| Formula | Case | Method | Remark | Site-averaged absolute value of C_Q for ¹¹⁵In (all In sites) [MHz] | Mean absolute value of C_Q (e²qQ/h) for ¹¹⁵In in the 18 InO5 polyhedra [MHz] | Mean absolute value of C_Q (e²qQ/h) for ¹¹⁵In in the 4 InO6 polyhedra [MHz] |
|---|---|---|---|---|---|---|
| a-InGaZnO4 at a low density of 4.75 g/cm³ | 24 In atoms, quenched structure 1, no defects | r2SCAN meta-GGA | such values missed their lab check, which had only other elements; a learned potential made the glass | 266 | 267 | 237 |